Calculated properties

LuLaRu6Si4 in #191, ε_biax = -2% in the (0001) plane / GGA-PBEsol (remark: doubtful) / E_strain 13.57 meV atom⁻¹